DFT results

When the Zn-O bond-breaking reaction between HCl and Zn(OH)(H₂O)₂-OZn(OH)(H₂O)₂ in water (model cluster for oxides of In, Ga, Zn or Sn, including IGZO and ITO) (1 M pre-complexed etchant, +3 explicit H2O, new metal-ligand bond forms first) is calculated with PBE0-D3(BJ)/SMD//B3LYP-D4 (remark: this method missed its lab check; the metal has fewer neighbors than in many solids, so may react far more easily than its film; the metal may hold too few waters; ωB97M-V's barriers on metals are below measured ones; forms with a further bridge, which can be much lower, were left out), the activation free energy at 25 °C (largest rise from the reactants or any earlier minimum) is 46.7 kJ/mol and the log10 k (Eyring, per bond, k in s⁻¹, 25 °C, 1 M preassociated etchant) is 4.6. When the decomposition of chemisorbed or physisorbed CH₃NCH₂ to surface-bound CH₃NCH and H on Al/Sc-terminated Al₃Sc(111) is calculated with rev-vdW-DF2 (remark: this method missed its lab check), the E_TS − E_IS, with the adsorbed reactant as initial state is 0.61 eV and the E_TS relative to the gas-phase reactant is -1.42 eV.